Calculated properties

restructured bare (001) surface of monoclinic HfO₂ following uptake of 8.5 HF per nm², 1.05 nm² supercell | r²SCAN+rVV10 (remark: a rebuilt layer, which a real surface needn't reach) | ⟨q_Bader⟩ before modification, surface O sites taking up 1 added H -1.27 e | mean Bader charge of surface O bonded to 1 added H, after modification -1.28 e | average initial length of the O–Hf back bonds left unbroken by the modification, for surface O atoms that bond to 1 added H 1.955 Å | average length of the unbroken O–Hf back bonds after surface modification, for surface O atoms with 1 added H attached 2.089 Å
α-cristobalite SiO2(101) with 4.9 single silanols per nm², reaction O-SiMe3* + AlMe2(OiPr) → O-AlMe(OiPr)* + SiMe4 (inhibitor's displacement; following O-H* + SiMe3(NMe2) → O-SiMe3* + HNMe2; the grafted Si is bonded to one O of the surface), 1.63 nm² cell | ωB97M-V//r²SCAN+rVV10 (remark: not checked against measurements) | adsorption energy before reaction (negative if bound) -1.55 eV | net reaction energy including product desorption, from separated reactants to separated products -1.22 eV | reaction energy ΔE, separated reactants → separated products, at the most favorable site found -1.52 eV | energy change from separated reactants to products still adsorbed on the surface -1.74 eV | desorption energy of the volatile product 0.51 eV
helium–tungsten neutral-atom pair in isolation, state: lowest found, energy reference: free atoms | scalar-relativistic CCSD(T) (remark: not checked against measurements) | pair interaction energy at an interatomic distance of 0.1 Å 9147.6 eV | pair interaction energy at an interatomic distance of 0.125 Å 6256.2 eV | pair interaction energy at an interatomic distance of 0.15 Å 4474.2 eV | pair interaction energy at an interatomic distance of 0.2 Å 2479.9 eV | pair interaction energy at an interatomic distance of 0.25 Å 1501.7 eV | pair interaction energy at an interatomic distance of 0.3 Å 978.7 eV
gas-phase ion-pair formation e⁻ + GaMe2(OCH2CF3) → GaMe2⁺ + OCH2CF3⁻ + e⁻ | PBE0-D3(BJ)//ωB97X-D3(BJ) (remark: not checked against measurements) | thermochemical threshold Eth(0 K) 7.68 eV
Si-doped antipolar orthorhombic Pbca HfO₂ with 6.25% of the cation sites occupied by Si, epitaxially strained to the (111) plane of the polar phase at -2% biaxial strain, in its own lowest-energy orientation, single Hf₃₀Si₂O₆₄ SQS | r²SCAN+rVV10 | mean Bader net atomic charge on silicon 3.28 e | mean Bader net atomic charge on hafnium 2.73 e | mean Bader net atomic charge on oxygen -1.38 e
Ti(NH₂)I* → Ti(NH₂)* + I* on N/Ti-terminated TiN(100) | rev-vdW-DF2 (remark: this method missed its lab check; the top lies below the separated reactants or products) | intrinsic activation energy of the surface step, from the adsorbed reactant 1.30 eV
β-Si₃N₄, N vacancy adjacent to Mg on the Si site, at the N site with 3 Si neighbors (average distance 1.73 Å), spin moment 0 μB in the +1 charge state and 1 μB in the 0 charge state | HSE06 + one-dimensional multiphonon theory (remark: one charge is never the lowest (negative U); other routes probably dominate; such values missed their lab check badly, and real capture can be far faster) | direct MPE hole capture cross section at room temperature (initial charge 0) 2.3e-16 cm² | direct MPE hole capture cross section at 150 K (initial charge 0) 3.7e-16 cm² | direct MPE hole capture cross section at 450 K (initial charge 0) 1.7e-16 cm² | hole capture coefficient Cp at room temperature by direct multiphonon capture, initial charge state 0 2.7e-09 cm³/s | thermal activation energy of σp near 300 K, hole capture by the defect in charge state 0 -0.02 eV
Br_Ni substitutional defect 4.4 Å beneath the Ni-terminated (100) surface of δ-Ni₂Si, cell edges b₀ < a₀ < c₀ | BEEF-vdW on rescaled rev-vdW-DF2 geometries (remark: the same calculation in rev-vdW-DF2 missed its lab check on pure metals; the clean slab may be magnetic; metastable, as a structure with a displaced host atom lies over 1 eV lower) | ΔE_sub for μ(Br) = E(HBr gas) − ½ E(H₂ gas) and μ(Ni) = E(FM solid Ni) 5.54 eV
TiSi₂ [#63], freestanding 0.53 nm thick membrane with (001) surface orientation, made, [100] transport, 3 ML slab, 300 K | r2SCAN meta-GGA (remark: not checked against measurements) | width-normalized ballistic conductance 5.83 G₀/nm | Sharvin conductance per unit cross section GSh/A 0.845 ×10¹⁵ S/m² | ballistic G/A as a fraction of the bulk value 2.33 | conductivity normalised by its bulk value at the same constant τ 2.76
α-Al2O3 [R-3c], Se on O's site, net spin 1 μB at charge +1 and 0 μB at charge 0 | HSE06 hybrid DFT (remark: one charge is never the lowest (negative U)) | ΔQ (+1/0) 1.34 amu^½ Å | largest shift in atomic position between the relaxed +1 and 0 charge states 0.14 Å
solid Cu(C11H19O2)(C8H18Si2) (C11H19O2 has SMILES CC(C)CC(=O)C=C([O-])C(C)(C)C, C8H18Si2 has SMILES C[Si](C)(C)C#C[Si](C)(C)C), crystal of discrete molecules packed in P21/c, 4 f.u. in the primitive cell | r²SCAN+rVV10//rev-vdW-DF2 (remark: the same calculation in rev-vdW-DF2 missed its lab check on differences between like compounds) | vibrationless sublimation energy Δ_subE at 0 K 146.3 kJ mol⁻¹ | latent heat of sublimation at 298 K 142.4 kJ mol⁻¹
glassy In₂O₃, In atom (bonded to 5 O; 3.86 Å from the defect) at an O vacancy holding one H (charge -1; as H on metal; the missing O was bonded to 3 In; nearest metals In at 2.1 Å, In at 2.4 Å, In at 2.5 Å, In at 3.2 Å and In at 3.6 Å) | r2SCAN meta-GGA (remark: such values missed their lab check, which had only other elements; a learned potential made the glass; it may ionize in a larger cell; metals trap two of the electrons, and in HSE06 such forms are almost never as stable as charge +1; includes a lasting rearrangement of the glass; the sign means little, as η is near 1) | ¹¹⁵In NMR quadrupolar coupling parameter C_Q -133 MHz | η (EFG) 0.96
charge-compensated La/Y co-doped polar orthorhombic Hf₀.₅Zr₀.₅O₂ (Pca2_1) with La on 3.12% and Y on 3.12% of cation sites and vacancies on 1.56% of O sites, cell and ions relaxed to zero stress, single Hf₁₅Zr₁₅LaYO₆₃ SQS cell | r²SCAN+rVV10 | ECN of La 6.4 | mean bond length at La sites 2.401 Å | ECN of Hf 6.7 | mean bond length at Hf sites 2.130 Å | ECN of Zr 6.6 | mean bond length at Zr sites 2.144 Å
low-density non-crystalline InGaZnO₄ (mass density 5.24 g/cm³), O atom (bonded to 1 In and 2 Zn; 3.10 Å from the defect) at an O vacancy holding two H (charge 0; as two H on metals; the missing O was bonded to 2 Ga and 1 Zn; nearest metals Zn at 1.7 Å, Ga at 2.0 Å, Ga at 2.7 Å, Zn at 2.8 Å and Zn at 3.5 Å) | HSE06 on r²SCAN geometries (remark: such values missed their lab check; a learned potential made the glass; includes a lasting rearrangement of the glass) | electric quadrupole coupling constant C_Q of the O-17 nucleus 4.28 MHz
reaction Ru(acac)2(CO)2* → Ru(acac)(CO)2* + acac* on Ru(10-15), acac: acetylacetonate | harmonic transition-state theory on RPBE//rev-vdW-DF2 (remark: DFT didn't follow the whole path; the reactant is unbound in this method, so this means little) | log₁₀ of the forward rate constant kf (s⁻¹) at 200 °C 12.5 | log₁₀ of the forward rate constant kf (s⁻¹) at 300 °C 12.5 | log₁₀ of the forward rate constant kf (s⁻¹) at 400 °C 12.5
Mo-doped ZnO (P63mc, 2.78% of Zn sites substituted, 1.2×10²¹ cm⁻³), regular array of uncharged dopant atoms, r2SCAN-optimized cell of the undoped host, site point group 3m, spin-orbit effects omitted | TASK on r²SCAN geometries (remark: not checked against measurements; dopant states pin the Fermi level, so the carrier count is an estimate) | Fermi energy measured from the bottom of the conduction band for rigid filling of the undoped host bands with as many electrons 1.495 eV | density of states at the Fermi energy for a rigid-band model of the pristine host with equal electron density 2.7e+21 per eV per cm³
a stack of nitrided SiO2 on 4H-SiC(11-20), interface 1 | TASK (remark: one small model of the interface; the same calculation in HSE06 missed its lab check) | valence band offset (VBM of 4H-SiC less that of amorphous SiO2) 2.37 eV | conduction band offset (CBM of amorphous SiO2 less that of 4H-SiC) 3.17 eV
ligand substitution [Mn(H₂O)₆]²⁺ + CH₂N₅⁻ ⇄ [Mn(CH₂N₅)(H₂O)₅]⁺ + H₂O in aqueous medium, ligand, in any protonation state: 5-aminotetrazolate | r²SCAN-D4/SMD//B3LYP-D4 with no outer waters (remark: the same calculation in ωB97M-V/SMD missed its lab check; the method's mean absolute error on like measurements is 8.8 log units) | log K for binding at 25 °C 5.0
reaction Si(SiH₃)₂(OH)-SiH₃ + F⁻ (Si-Si cleavage, aqueous, Si cluster model), 1 M etchant, 2 more waters treated explicitly, associative channel | PBE0-D3(BJ)/SMD//B3LYP-D4 (remark: this method missed its lab check; the change with temperature is unreliable) | log10(k_Eyring/s⁻¹) per bond at 80 °C with 1 mol/L etchant 3.7
CH₃Cl* dissociation to CH₃* + Cl* on Si-terminated PtSi(011) (cell axes ordered b < a < c) | rev-vdW-DF2 (remark: this method missed its lab check) | intrinsic activation energy of the surface step, from the adsorbed reactant 0.51 eV | ETS relative to the gas-phase reactant 0.18 eV
PdYGe [#44], DFT-r2SCAN optimised structure, a0 < c0 < b0 | DFT (PBEsol) | product of bulk resistivity and electron mean free path for current along a, with constant mean free path 14.5 ×10⁻¹⁶ Ω m² | (ρ₀λ)_b, constant mean free path 49.3 ×10⁻¹⁶ Ω m² | ρ₀λ product along c (constant mean free path approximation) 43.1 ×10⁻¹⁶ Ω m² | resistivity-mean free path product ρλ in the constant-λ approximation (from the orientationally averaged conductivity) 26.7 ×10⁻¹⁶ Ω m²
diamond cubic Si [Fd-3m], Zn on Si's site, neutral, 2 unpaired electrons, 1e20 defects/cm³ | PBEsol (partly with r²SCAN force constants) + T-matrix and Boltzmann transport (remark: the same calculation in r2SCAN missed its lab check; leaves out scattering by the defect's spin or reorientation; rough, as its electronic state depends on the k-points) | relative lowering of the 300 K lattice thermal conductivity 53 % | defect contribution to the thermal resistivity at room temperature 8.5 m K/kW
Ni(CH₂CHCH₂)(CH₂CHCH)(ads) → Ni(CH₂CHCH₂)(ads) + CH₂CHCH(ads) on mixed-terminated (Ni/Si) NiSi(111) | optB88-vdW//rev-vdW-DF2 (remark: the same calculation in rev-vdW-DF2 missed its lab check) | intrinsic activation energy of the surface step, from the adsorbed reactant 0.05 eV
uncovered Cu(111) substrate, one impact of a neutral 25 eV H atom, incident along the normal, on a line that passes 0.71 Å from Cu at the top and 1.90 Å from Cu at the top, slab at 0 K, at the moment of the greatest force on the projectile | r²SCAN molecular dynamics (remark: the slab is thin for this impact; one trajectory, not a mean; leaves out the loss to the electrons, which may be larger) | projectile depth below the topmost host atom (negative if above) 8.72 Å
porous organosilicate glass (SiCOH) with a CH3:Si ratio of 2:3 (Si₂₇C₁₈O₄₅H₅₄ model), one HCl molecule, in one cell's bottleneck (nearest atom of the empty glass 3.03 Å from its center), at the TS, where the tightest contact is H···H at 2.36 Å | r²SCAN+rVV10 (remark: the glass is a bond-switching model; the gas only turns or shifts at the saddle; the top is approximate, as no saddle converged) | highest harmonic frequency of the guest (host atoms fixed) 2920 cm⁻¹ | guest harm. vib. freq. (2nd highest, glass fixed) 160 cm⁻¹ | 3rd highest harmonic frequency of the guest (host atoms fixed) 50 cm⁻¹
Sn_Ga close to the interface of the a-SiO₂/a-InGaZnO₄ heterostructure, model no. 2, distance from interface 1 into the amorphous InGaZnO₄: 2.5 Å | HISS (remark: one site in one model; shallow levels aren't counted; includes a wider rearrangement of the stack) | thermodynamically stable charge state for all Fermi levels in the gap of amorphous InGaZnO₄ 1 e
gas-phase reaction La(OtBu)3 → La(OtBu)2 + OtBu | a collision-limit estimate on r²SCAN-D4//PBE0-D3(BJ) (remark: not checked against measurements) | log10 of the upper limit to the high-pressure-limit rate constant (s⁻¹) at 200 °C -28.0 | log10 of the upper limit to the high-pressure-limit rate constant (s⁻¹) at 300 °C -19.6 | log10 of the upper limit to the high-pressure-limit rate constant (s⁻¹) at 400 °C -13.7
reaction Cu(dmap)2(g) + 2 Al(CH3CH(CH2)CH3)3(g) → CuAl2(s) + Hdmap(g) + CH3N(CH3)CH2C(CH3)O(g) + 6 CH3C(CH2)CH3(g) + 3 H2(g), Hdmap: 1-dimethylamino-2-propanol, dmap: 1-dimethylamino-2-propoxide | RPBE//rev-vdW-DF2 (remark: this method missed its lab check, putting depositions too far uphill) | reaction energy (electronic) 1.20 eV | ΔG_rxn (200 °C, each gas at 1 bar) -5.68 eV | ΔG_rxn (300 °C, each gas at 1 bar) -6.92 eV | ΔG_rxn (400 °C, each gas at 1 bar) -8.16 eV
bare (110) face of tungsten, reaction Hf(NMe2)4 → C8H23HfN4* + H* (by C-H scission; Hf(NMe2)4 = tetrakis(dimethylamido)hafnium) at a full inhibitor layer of ethanol (bound by EtOH → C2H5O* + ½ H2; 6.7 per nm²), less one molecule per cell,, surface cell area 1.48 nm², p = 10 Pa | transition-state theory on optB88-vdW//r²SCAN+rVV10 (remark: not checked against measurements; the reference layer relaxed to a lower form; with estimated vibrations) | log10 of the rate constant of the reverse reaction in s⁻¹ at 250 °C 12.4 | log10 of the reactive sticking coefficient at 250 °C -15.7
adsorbate-free Ir (111) facet, C atom (bonded to H, 2 C and Ru; one of 7 alike) of intact adsorbed Ru(EtCp)2, adsorbed at a surface density of 0.98 × 10¹⁴ per cm² | PBEsol ΔSCF on r²SCAN+rVV10 geometries (remark: not checked against measurements; partly dissociated, with a bond stretched by over 18%; at best metastable, as a reacted form is lower) | shift in carbon 1s binding energy from that of carbon bonded to H, 2 C and Ru in gaseous bis(ethylcyclopentadienyl)ruthenium, 1.43, 1.43 and 2.18 Å from its non-hydrogen neighbors, once the adsorbate-free surface's work function is added 0.36 eV
Si(111)–Si₃N₄ interface, N atom (bonded to 3 Si at 1.72 to 1.79 Å; 0.0 Å from the defect's centre; 5.1 Å into the amorphous Si3N4 from the interface) at an N dangling bond (backed by three Si) (charge -1; 5.1 Å into the amorphous Si3N4 from the interface) in a stack | HSE06 hybrid DFT (remark: one small model of the interface) | IAO partial charge on N in the ground state -1.11 e
gas-phase dissociative ionization e⁻ + ZrCl4(thf) → ZrCl3(thf) + Cl⁺ + 2 e⁻, thf: tetrahydrofuran | B2GP-PLYP-D3(BJ)//ωB97X-D3(BJ) (remark: not checked against measurements) | thermochemical threshold Eth(0 K) 17.71 eV